r²SCAN+rVV10//rev-vdW-DF2 gives the reaction AlH3(N(CH3)3)* → AlH2(N(CH3)3)* + H* on Al-terminated RuAl(100) precovered with 1.9 chd per nm² (1.61 nm² cell, chd: 1,3-cyclohexadiene) (remark: the same calculation in rev-vdW-DF2 missed its lab check on clean surfaces' barriers; the clean surface's cell may differ in width) an energy of the transition state less that on the clean surface, both relative to the gas of -0.33 eV. optB88-vdW//rev-vdW-DF2 predicts that WOCl4* → WOCl3* + Cl* on I-precovered, Si-terminated tetragonal WSi2(112) (5.6 I/nm²) (lateral cell area: 1.24 nm²) (remark: the same calculation in rev-vdW-DF2 missed its lab check on clean surfaces' barriers; the layer has a lower arrangement that the search missed; the barrier may be too high, as the path starts above the reactants' lowest state; the saddle has no imaginary mode on a rigid slab; the surface itself rearranges; the layer rearranges into a higher form than its reference, and a lower one may exist; may include a further rebuilding of the surface; it binds differently on the clean surface; the clean surface's value is doubtful) has an energy of the transition state less that on the clean surface, both relative to the gas of 2.06 eV.